{"compound": "Hf1 O8 Si2 Sn1", "space_group": "C2/m, monoclinic", "method": "PET-OMAD-S (machine-learned potential)", "lowest optical phonon frequency at Γ (imaginary shown as negative) [cm⁻¹]": 92.86, "orientation-averaged phonon thermal conductivity at room temperature [W/m·K]": 13.22, "lattice thermal conductivity (κxx + κyy + κzz)/3 at room temperature with one isotope per element [W/m·K]": 13.42}
{"compound": "Be1 Cd3 S4", "space_group": "P-43m, cubic", "method": "r²SCAN", "lowest optical phonon frequency at Γ (imaginary shown as negative) [cm⁻¹]": 56.53, "relative permittivity εr (electronic contribution, averaged over directions)": 5.426, "zero-frequency electronic refractive index (directional average)": 2.329, "refractive index difference ne − no": 0.000}
{"compound": "Ba4Tl3InBi4", "space_group": "Cm", "system": "on the lattice of Ba4Tl3InSb4", "method": "PBEsol", "remark": "without LO-TO splitting", "highest phonon wavenumber at q = 0 (without LO–TO splitting) [cm⁻¹]": 120}
{"compound": "Ce1 Co1 Fe1 P2", "space_group": "I-4m2, tetragonal", "method": "MACE-MPA-0 (machine-learned potential)", "average volume per atom [Å3/atom]": 14.3}
{"compound": "Cd3 Nb2 O8", "space_group": "C2/m, monoclinic", "method": "r²SCAN", "εs": 9.3}
{"compound": "PtPN", "space_group": "P213", "method": "rSCAN", "CBM effective mass [m₀]": 0.50}
{"compound": "cubic SrNbO3", "method": "r²SCAN", "electronic density of states near the Fermi level (within about 0.4 eV) [states/eV per atom]": 0.244, "largest normal-mode wavenumber at the simulation cell's Brillouin-zone center [cm⁻¹]": 756.8}
{"compound": "As1 Nb1 Ru1", "space_group": "F-43m, cubic", "method": "PBEsol", "average volume per atom [Å3/atom]": 17.1}